amorphous InGaZnO4 with a low mass density of 4.75 g cm⁻³, O atom (bonded to 2 In and 1 Ga; 2.91 Å from the defect) at an O vacancy holding one H (charge +1; as H on metal; the missing O was bonded to 2 Ga and 1 Zn; nearest metals Ga at 1.7 Å, Ga at 1.9 Å, Zn at 2.3 Å, Ga at 3.6 Å and In at 3.8 Å) / DFT (r2SCAN) (remark: such values missed their lab check; a learned potential made the glass) / ¹⁷O quadrupolar coupling constant C_Q: 4.86 MHz / η_Q: 0.70
alpha-quartz silica, N_O–P_Si center, charge +1, spin 1/2, about C1 symmetry, nucleus: O with 2 Si at 1.60 to 1.62 Å, 2.69 Å from the atom with the most spin / PBEsol on HSE06 geometries / isotropic hyperfine interaction with the oxygen-17 nucleus: -0.40 MHz / ¹⁷O dipolar hyperfine coupling T (A∥ = a_iso + 2T): -10.4 MHz / ¹⁷O nuclear quadrupole coupling e²Qq/h: -4.89 MHz / ∫(ρ↑ − ρ↓) dV over the atom's Voronoi cell: 0.061 electrons
reaction Ni(CH3CH(CH2)CH3)Cl* + H* → NiCl* + CH3CH(CH3)CH3* on Al/Ni-terminated NiAl(110) / RPBE//rev-vdW-DF2 (remark: this method puts whole depositions too far uphill) / energy change of the surface reaction, each species adsorbed on its own: -0.56 eV
otherwise unpassivated Si(001)-(2×1), reaction BH* → B* + H* (decomposition of an adsorbed fragment; the group's H moves to a surface Si atom that is bonded to its site) bridging neighbouring atoms of two dimers in one row (Si and Si), 2.36 nm² cell / r2SCAN+rVV10 (remark: its electronic state is in doubt; the surface rearranged as it relaxed) / E_ZPE(TS) − E_ZPE(initial state): -0.12 eV
In-Ga-Zn oxide (amorphous, 4:1:1 metal atomic ratio), O atom (bonded to 3 In and 1 Zn at 2.04 to 2.29 Å), defect-free, quenched sample 2 / DFT (r2SCAN) (remark: such values missed their lab check; a learned potential made the glass) / ¹⁷O quadrupolar coupling constant C_Q: 1.50 MHz / η_Q: 0.14
isolated neutral He–As diatomic system, lowest electronic state found, classical scattering by the repulsive part of the potential, by centre-of-mass energy / scalar-relativistic PBE0 (remark: not checked against measurements) / transport cross section at 100 eV: 1.37 Å² / transport cross section at 300 eV: 0.659 Å² / transport cross section at 1000 eV: 0.247 Å² / transport cross section at 3000 eV: 0.0892 Å²
the aqueous cleavage of the Si-O bond of Si(OSiH3)(OH)2-OSiH3 (a cluster model of SiO2) by HF, 2 further explicit waters, etchant at 1 mol/L, associative path / ωB97M-V/SMD//B3LYP-D4 (remark: this method missed its lab check) / gas-phase electronic term ΔE‡_gas of the Gibbs energy of activation at 25 °C: -13.4 kJ/mol / solvation contribution to the Gibbs free energy of activation (implicit solvent, 25 °C): 7.2 kJ/mol / zero-point component ΔE_ZPE of the Gibbs activation energy at 25 °C: 12.7 kJ/mol / thermal enthalpy part of the Gibbs energy barrier at 25 °C: -5.8 kJ/mol / entropic contribution (−TΔS‡) to the Gibbs free energy of activation at 25 °C: 64.3 kJ/mol
outward hydrogen transport at the (110)-oriented molybdenum surface, the most weakly bound atom of an adsorbed layer of 14.3 H atoms/nm² (8 per cell), with the others left on the surface, from its most stable site 2.15 to 4.3 Å deep to that up to 2.15 Å deep / BEEF-vdW on rescaled rev-vdW-DF2 geometries (remark: not checked against measurements) / overall activation energy (no ZPE): 0.28 eV